Crystal & Symmetry & System & Functional & Remark & Result \\
\hline
substitutional F on the O site in amorphous In-Ga-O (In:Ga = 1:2) & - & - & HSE06 (relaxed in HSE06) & a learned potential made the glass; not checked against measurements; a lower hop is often missed; one hop doesn't show how mobile it is; the sites that gave a value needn't be typical & site-to-site standard deviation of the lowest single-hop migration barrier of F in charge state +1 0.73 eV \\
Ag/Ta(110) (single adatom, 3% biaxial compression) & - & - & r2SCAN+rVV10 & - & shortest distance to an Ta atom at the most stable adsorption site 2.75 Å; perpendicular height over the clean surface's highest atom, in the most favorable site 2.18 Å; atoms-in-molecules (AIM) charge at the lowest-energy site -0.38 e; abs(m$_{s}$) of the adatom from Hirshfeld partitioning, lowest-energy adsorption site 0.00 μ_B \\
ferroelectric LiTaO$_{3}$ & #161 & gold at an interstitial site & DD-RSH-CAM & a lower state may be missing; spin-orbit coupling matters here, and is left out; less sure for a partly filled d or f shell; an unsure finite-size correction; a charge may not be stable; the guest may have taken a host atom's site; this method missed its lab check & ε(4+/5+) − E$_{v}$ 2.33 eV; E$_{c}$ − ε(4+/5+) 4.21 eV \\
adsorbate-free amorphous HfO$_{2}$ & - & ligand transfer O* + SO2Cl2 → O-SO2Cl* + Cl*, which hands Cl to a top Hf atom (originally bonded to 5 O), 1.19 nm² supercell & RPBE//r2SCAN+rVV10 & not checked against measurements; one patch of a glass that a learned potential made & E$_{a}$ from the adsorbed state 0.76 eV; energy of the transition state relative to the isolated reactants 0.92 eV; reverse barrier 2.29 eV \\
a Si dangling bond (backed by two Ge and one O) near the interface of HfO2/SiO2 on Si0.75Ge0.25(001) strained to Si & - & 0.4 Å into the Si0.75Ge0.25 from interface 4, the lower (001) face of Si0.75Ge0.25 against SiO2, total charge 0, reaction: Si-H + H2S → Si-SH + H2 & HSE06 + transition-state theory with a kT/h prefactor & one path at one site in one model; more than one step, with one saddle converged; the products have a lower arrangement; not checked against measurements & zero-point-corrected log10 of the reverse reaction rate in s⁻¹ at 125 °C -1.0; zero-point-corrected log10 of the reverse reaction rate in s⁻¹ at 400 °C 4.9 \\
elementary step Ru(cyclo[CCHCHCHCHCH])* → Ru* + cyclo[CCHCHCHCHCH]* over RuAl(110) with mixed Al/Ru termination & - & - & harmonic transition-state theory on optB88-vdW//rev-vdW-DF2 & the same calculation in rev-vdW-DF2 missed its lab check on barriers; the saddle has no imaginary mode on a rigid slab & log10 of the reverse rate coefficient in s⁻¹ per surface site at 300 °C, for unit coverages of the reacting species 9.0 \\
clean TiN(100) slab & - & W atom (in Cl4W; bonded to 4 Cl, and to N and Ti of the surface) of reacted WCl6 (split into Cl4W (on N and Ti) and 2 × Cl (on Ti)), adsorbate coverage of 0.86 per nm² & r2SCAN+rVV10 & other products may be lower & shortest W–Cl bond length 2.37 Å; W-Cl bond length (max) 2.42 Å; W–N bond length to the surface 1.99 Å; W–Ti bond length to the surface 2.70 Å; height z (z = 0 at the top heavy atom of the adsorbate-free surface) 1.9 Å \\
α-Al2O3 & R-3c & C on O's site next to La on Al's site, in its lowest form at each charge & HSE & not checked against measurements & defect relaxation volume for q = 0 22.3 Å^3; strain derivative of the formation energy in charge state 0 under tensile biaxial strain in the (001) plane -593 meV/%; dE_f/dε for uniaxial stress ∥ [100] (ε > 0 in tension, q = 0, min. over orientations) -318 meV/%; rate of change of the formation energy with uniaxial-stress tensile strain along [100], q = 0, highest value over orientations -101 meV/% \\
a 6-atom Mg cluster on Ir(111) & - & lowest form found, unreacted with the surface & r2SCAN+rVV10 & this method missed its lab check & energy gain per atom on clustering of isolated adatoms (positive if clustering is favourable) -0.15 eV; single-atom removal energy, referenced to an isolated adatom on the surface -0.22 eV; energy per atom relative to the bulk metal -1.02 eV; cluster binding energy per atom with respect to atoms in vacuum (> 0 if bound) 2.84 eV; fragmentation energy, N → 4 + 2 atoms, both fragments adsorbed -0.20 eV; fragmentation energy, N → 3 + 3 atoms, both fragments adsorbed -0.43 eV \\
CH$_{3}$CH$_{2}$CH* → CH$_{3}$CH$_{2}$C* + H* step on Al-terminated D0₂₃-ZrAl$_{3}$(110) & - & - & r2SCAN+rVV10//rev-vdW-DF2 & the same calculation in rev-vdW-DF2 missed its lab check & intrinsic activation energy of the surface step, from the adsorbed reactant 1.22 eV \\
amorphous SiO$_{2}$ with 4.1 × 10¹⁴ F atoms/cm² & - & etch step (*O)3SiF + HF(g) + HF(g) → (*O)2SiF2 + *OH + HF(g) (HF breaking the Si-O back bond, with a second HF as the proton's relay), cleavage of the 1.64 Å bond of the Si initially coordinated by F at 1.56 Å and O at 1.61, 1.62 and 1.64 Å, cell area 1.45 nm² & RPBE//r2SCAN+rVV10 & not checked against measurements; one patch of a glass that a learned potential made; one site of one small amorphous model; the surface is metastable, as it has a lower form & coadsorption energy E$_{coads}$ of both reactant molecules (negative = bound) 0.07 eV; reaction energy from separated reactants to separated products -1.25 eV; ΔE$_{rxn}$ (separated reactants → separated products, best site found) -1.31 eV; energy change on forming the adsorbed products from the separated reactants -1.30 eV; desorption energy of the gas-phase product 0.05 eV \\
SiO$_{2}$ on (1-100) GaN & - & Ga atom (bonded to 1 H at 1.54 Å and 3 N at 1.96 to 2.01 Å; bonded to the added H; 0.7 Å into the GaN from the interface) at an N vacancy with added 2 H (charge +1; 0.3 Å into the amorphous SiO2 from the interface) in a stack & PBEsol ΔSCF on HSE06 geometries & atoms' shifts narrowly missed their lab check; one small model of the interface; atoms move off their sites; a lower structure may be missing & Ga 2p CLS vs. the same atom with the defect absent 0.07 eV; initial-state contribution to the Ga 2p core-level shift relative to the same atom without the defect 0.29 eV; Ga 2p ΔBE, final-state part (with defect minus without, same atom) -0.22 eV \\
Ni & #225 & free-standing 1 nm diameter [100] nanowire, periodic cell containing 26 atoms & RPBE on rescaled PBEsol geometries & a lower magnetic state may have been missed & maximum atomic magnetic moment 0.82 μ_B; minimum local magnetic moment (negative if antiparallel to the largest) 0.67 μ_B; net total of the atom-resolved magnetic moments (26-atom cell) 19.08 μ_B \\
(Na, B)-codoped w-ZnO with Na on 16.7% and B on 16.7% of cation sites & - & zero external stress, random alloy modelled by one Zn$_{32}$Na$_{8}$B$_{8}$O$_{48}$ SQS & LDA & not checked against measurements & a-axis length 3.158 Å; cell length c 5.073 Å \\
double-layer MoSi$_{2}$N$_{4}$ with no interlayer rotation and AbBcBbA BcCaCcB stacking order & - & out-of-plane pressure of 1 GPa, stacking labeled bottom to top, anions in uppercase & HSE06 on r2SCAN+rVV10 geometries & not checked against measurements & valence-band maximum (VBM) at Γ vs. vacuum above the slab -5.684 eV; layer-projected weight of the valence band maximum (VBM) on layer 1 from the bottom 93 %; layer-projected weight of the valence band maximum (VBM) on layer 2 from the bottom 7 %; E$_{CBM}$(K) − E$_{vac}$ (top side) -3.483 eV; proportion of the conduction-band-edge state localised in layer 1 from the bottom 0.00 %; proportion of the conduction-band-edge state localised in layer 2 from the bottom 100 % \\
Au(111) (clean surface) & - & ordered monolayer of the carboxylic acid C12H24O2 (R-COOH → RCOO* + ½ H2, R = undecyl), coverage 4.58 molecules nm⁻², 1 per surface cell & optB88-vdW on rev-vdW-DF2 geometries & not checked against measurements; noisy by about 0.05 eV; without the herringbone reconstruction & WF of the uncoated surface 5.46 eV \\
a-InGaZnO (In:Ga:Zn = 4:1:1) & - & O atom (bonded to 3 In and 1 Ga; 2.66 Å from the defect) at an O vacancy with one H 2.9 Å away (charge -1; as H on metal; the missing O was bonded to 3 In and 1 Zn; the metals nearest to the vacant site are In at 1.9 Å, In at 2.1 Å, Zn at 2.2 Å, In at 2.2 Å and In at 3.6 Å) & LAK on r2SCAN geometries & such values missed their lab check; a learned potential made the glass; it may ionize in a larger cell; metals trap two of the electrons, and in HSE06 such forms are almost never as stable as charge +1 & oxygen-17 quadrupolar coupling C_Q 3.11 MHz \\
adsorbate-free W (110) facet & - & C atom (in CO; bonded to O, and to 2 W of the surface) of the adsorbed product of the step Co(C5H5)(CO)* → Co(C5H5)* + CO* (earlier: CoCp(CO)2 dissociates at its bond to CO), adsorbate coverage of 0.88 per nm² & RPBE ΔSCF on r2SCAN+rVV10 geometries & not checked against measurements; the product may have lower forms & vacuum-referenced C 1s binding-energy shift ΔE$_{b}$ (adsorbate-free work function φ added) from C attached to O and Co in gaseous (η⁵-C₅H₅)Co(CO)₂ -2.93 eV \\
a-InGaZnO (In:Ga:Zn = 1:1:2) & - & O atom (of a hydroxyl; neighbours Zn at 2.10 Å (which has 4 O), Zn at 2.13 Å (4 O), In at 2.19 Å (5 O); H at 0.989 Å; 0.99 Å from the defect) at interstitial H (charge -1; as a hydroxyl; nearest metals Zn at 2.5 Å, Zn at 2.6 Å, Ga at 2.7 Å, In at 2.9 Å and Zn at 3.0 Å) & r²SCAN & not checked against measurements; a learned potential made the glass; metals trap two of the electrons, and in HSE06 such forms are almost never as stable as charge +1; includes a lasting rearrangement of the glass; without the cell's charged background, about 0.2 eV higher per unit of positive charge; with the core hole its sign may differ & initial-state contribution to the O 1s binding energy shift from the average over O atoms in the defect-free film 0.69 eV; initial-state O 1s core-level binding energy shift relative to the same atom in the defect-free structure 0.61 eV \\
gaseous InI & - & name: indium monoiodide & binary-encounter-Bethe (BEB) theory on G0W0 levels//ωB97X-D3(BJ) & not checked against measurements & electron energy at the ionization cross section maximum 54 eV \\
rutile GeO$_{2}$ & #136 & defect pair of gallium substituting for germanium and the oxygen vacancy, charge 0, spin 1/2, about Cs symmetry, nucleus: Ge with 6 O at 1.88 to 1.90 Å, 3.41 Å from the atom with the most spin & PBEsol on HSE06 geometries & this charge is never the stable one; the isotropic part lacks core polarization & ⁷³Ge Fermi contact hyperfine interaction -49.4 MHz; anisotropic ⁷³Ge hyperfine coupling constant b (A∥ = a + 2b) -1.06 MHz \\
clean bixbyite Y$_{2}$O$_{3}$(111) surface & - & etch step *OH + *OH → *O + H2O(g) (H2O forming from OH and a neighbouring OH; once the site has reacted with 2 HCl), cell area 1.94 nm² & r2SCAN+rVV10 & the initial surface may have a lower form; the saddle may be that of another motion & ΔE$_{ZPE}$‡ 0.01 eV \\
bare, unpassivated (-111) surface of the monoclinic polymorph of ZrO$_{2}$ & - & surface O atom (bonded to 2 Zr, and to C of the adsorbate; level with the adsorbate-free surface's top heavy atom) beside intact adsorbed CF3COOH, adsorbate coverage of 0.75 per nm² & r2SCAN on r2SCAN+rVV10 geometries & at best metastable, as a reacted form is lower; a bond of the surface opens & ground-state partial charge on O from Bader analysis -1.28 e; Bader charge of O with the core hole (hole charge included) -0.76 e \\
Cu & #225 & cleavage through a sheet of Mn on Cu sites in the (111) plane, 6.03 Mn atoms/nm² (1 per 3 primitive surface cells), charge-neutral supercell, cleaved between atomic layers 2.06 Å apart & r²SCAN & not checked against measurements & relaxed work of separation W$_{sep}$ (both surfaces combined) 3.02 J m⁻² \\